DFT results

free-standing β-Ga₂O₃ (010) slab (C2/m phase) with 10 cation layers, Miller indices referred to a 12.2 × 3.0 × 5.8 Å cell, 2 H₂O adsorbed per 69 Å² surface cell on each side
functional: r²SCAN+rVV10
remark: not checked against measurements; sensitive to the arrangement of H
average bond length of OH bonded to 2 cations on the surface with the higher vacuum level: 1.92 angstrom
mean net charge per OH from Bader analysis (bound to 2 cations, higher-vacuum-level face): -0.63 e

MoO₂Br₂ on the Si-terminated tetragonal MoSi₂(112) surface at an initial Mo coverage of 19.4 atoms/nm², simulation cell of 1.24 nm² in the surface plane
functional: rev-vdW-DF2
remark: this method missed its lab check on clean surfaces; the surface itself rearranges; an adsorbed state may be short-lived; it may split as it lands
adsorbate binding energy (negative = attractive): -7.64 eV

isolated Ne atom on unsupported monolayer MoSe₂ (1H phase) with one upper-surface Se vacancy, permeation TS
functional: HSE06-D3(BJ) on r²SCAN+rVV10 geometries
remark: bonds of the sheet break open; new bonds form within the sheet
size of the largest atomic magnetic moment antiparallel to the main moment, integrated over its PAW sphere: 0.93 μB
largest magnitude among the atomic moments, PAW sphere: 0.93 μB
calculated Γ-point energy gap E_g in a supercell with 80 sheet atoms: 1.04 eV

dimerized Si₀.₅Ge₀.₅(100)-(2×1) with all dimer atoms singly capped by hydrogen, etch step (*Ge)2(*SiH)Ge(OH) + H2O(g) + H2O(g) → (*Ge)(*SiH)Ge(OH)2 + *GeH + H2O(g) (H2O breaking the Ge-Ge back bond, with a second H2O as the proton's relay), periodic slab with a lateral area of 1.22 nm²
functional: transition-state theory on rev-vdW-DF2//r²SCAN+rVV10
remark: r2SCAN+rVV10 missed its lab check on barriers; one random arrangement of the alloy
log10(k/s⁻¹) for barrier crossing from the adsorbed state at 25 °C: -15.2
log10(k/s⁻¹) for barrier crossing from the adsorbed state at 250 °C: -4.0
log10(k/s⁻¹) for barrier crossing from the adsorbed state at 600 °C: 2.0

HfSiO4 in I41/amd, Si on Hf's site next to a vacancy of O, charge -2
functional: r2SCAN
remark: such values missed their lab check; the frozen core may make Si's shifts 10 to 20% too large
initial-state Si 2p core-level binding energy shift relative to the pristine crystal for an atom 1.2 Å from the defect center: -1.67 eV
initial-state Si 2p core-level binding energy shift relative to the pristine crystal for an atom 2.5 Å from the defect center: -1.61 eV
initial-state Si 2p core-level binding energy shift relative to the pristine crystal for an atom 3.0 Å from the defect center: -1.01 eV
initial-state Si 2p core-level binding energy shift relative to the pristine crystal for an atom 3.2 Å from the defect center: -0.65 eV

Al₂O₃-covered GaN(0001), N vacancy with added 2 F (charge +1; 1.1 Å into the GaN from the interface at the Ga face (0001) of GaN; nearest its centre are F at 0.9 Å, F at 1.4 Å and Ga at 1.9 Å) in a stack
functional: PBEsol on HSE06 geometries
remark: atoms' shifts narrowly missed their lab check; one small model of the interface; the glass has partly ordered; includes a wider rearrangement of the stack
O 1s ΔBE due to the defect (initial state, single atom, r = 4.0 Å from the defect centre): 0.26 eV

α-aluminum(III) oxide in R3̄c, Y_Al–C_Al pair, q = 0, S = 1/2, approximately C1 symmetry
functional: r²SCAN on HSE06 geometries
summed spin population Σρ(Al): 0.04 electrons
summed spin population Σρ(C): 0.67 electrons
summed spin population Σρ(O): 0.28 electrons
summed spin population Σρ(Y): 0.01 electrons

polar o-phase (Pca21) Hf₀.₅Zr₀.₅O₂ containing uncompensated O vacancies at a site concentration of 1.56%, (111) film under -2% biaxial strain, one quasirandom Hf₁₆Zr₁₆O₆₃ supercell, lowest of the unconstrained polarization-reversal paths found, 32 f.u. reversed
functional: PBEsol
remark: not checked against measurements; a path that begins at a vacancy wasn't tried
ΔE_sw (switching barrier): 25.9 meV per formula unit

As vacancy in the interfacial region of pseudomorphic In₀.₅Ga₀.₅P on GaAs(001), 2.1 Å deep in GaAs, measured from interface 1, 4-fold coordinated by Ga
functional: r2SCAN
remark: one site in one model; a metastable level in HSE06; the defect moves or rebonds away from this site; includes a wider rearrangement of the stack; not converged with the cell's size; the same calculation in HSE06 missed its lab check
E(-2/-3) − E_V, with E_V of GaAs: 0.56 eV

Zn(C₂H₅)₂···O pre-reaction complex for gas-phase abstraction leading to Zn(CH₃CH)(C₂H₅) + OH, spin triplet
functional: ωB97X-D3(BJ)
entropy relative to the separated reactants at 298 K and 1 bar: -98.4 J/(mol K)
length of the additional Zn-O bond between the two reactants: 1.83 angstrom
Mayer bond order of the additional Zn–O bond between the two reactants: 0.89
Hirshfeld group charge Q of the atoms originating from the first reactant: 0.35 e
total spin population on the atoms of the first reactant: 1.04

(101) surface of α-cristobalite SiO₂ with 4.9 Q³ silanols/nm², band of the symmetric C-H stretch of CH3 bonded to Si (3 modes per cell) at the reacting site before the step O-SiMe3* + ZnEt2 → O-ZnEt* + SiMe3Et (earlier: SiMe3(NMe2) binds at O-H and loses NMe2 as HNMe2), lateral cell size 1.6 nm²
functional: r²SCAN+rVV10
remark: such values missed their lab check in r2SCAN+rVV10
intensity-weighted average harmonic wavenumber: 3008 cm-1
anharmonic frequency (Morse estimate): 2882 cm-1
harmonic vibrational frequency upon H-to-D isotopic substitution: 2162 cm-1

rutile germanium(IV) oxide, Si_Ge–As_Ge pair, charge state +1
functional: r2SCAN
⟨q_Bader⟩ over 2 O atoms at 2.8 Å from the defect centre: -1.40 e
Bader charge of one O atom 2.9 Å from the defect center: -1.23 e
Bader charge of one O atom 3.4 Å from the defect center: -1.40 e
Bader charge of one O atom 3.5 Å from the defect center: -1.23 e
⟨q_Bader⟩ over 2 Ge atoms at 3.9 Å from the defect centre: 2.58 e